First-principles data

Task: estimate the DFT (r2SCAN) result for W-for-Rh substitution at the Σ5 (310)[001] symmetric tilt grain boundary in RhAl of CsCl type (area per solute atom of 0.84 nm²) (remark: not checked against measurements).
Answer: E_seg at the most stable segregation site, relative to a substitutional site in bulk RhAl (negative if bound) -0.88 eV

Q: What does DFT (r2SCAN) give for Cl replacing Al at the coincidence interface of RhAl(110) with O-terminated α-quartz SiO2(0001) (substituting for Al 0.5 Å from the interface plane, towards the SiO2, one solute atom per 1.25 nm², matched at 10:6 surface cells, rotated by 0°, SiO2 strained by 0.9% and -1.1%) (remark: not checked against measurements; an idealized interface, with no sites tried inside the SiO2; the partner has distorted; a lower structure may exist; a lower, rearranged form isn't counted; the solute relaxes over 1 Å off that site)?
A: The energy of the segregated solute minus that of the solute on a substitutional site in bulk RhAl is -2.54 eV.